{"compound": "Rb₂CaSn", "space_group": "P6₃/mmc", "method": "HSE06+D3", "magnetic moment [Bohr magnetons per atom]": 0.00}
{"compound": "KSbO3", "space_group": "R-3", "method": "hybrid DFT (HSE06)", "magnetic moment [Bohr magnetons per atom]": 0.00}
{"compound": "MgGeTeO₆", "space_group": "P312", "method": "DFT (r2SCAN)", "magnetic moment [Bohr magnetons per atom]": 0.00}
{"compound": "PbCuOSe", "space_group": "P4/nmm", "method": "DFT (PBEsol)", "magnetic moment [Bohr magnetons per atom]": 0.00}
{"compound": "Lu₃BiSb₂", "space_group": "P3̄m1", "method": "DFT (r2SCAN)", "magnetic moment [Bohr magnetons per atom]": 0.00}
{"compound": "CuSe", "space_group": "P3̄m1", "method": "DFT (r2SCAN)", "magnetic moment [Bohr magnetons per atom]": 0.00}
{"compound": "In₃Te₂S", "space_group": "Imm2", "method": "DFT (r2SCAN)", "magnetic moment [Bohr magnetons per atom]": 0.00}
{"compound": "ScGaO3", "space_group": "R3m", "method": "DFT (r2SCAN)", "magnetic moment [Bohr magnetons per atom]": 0.00}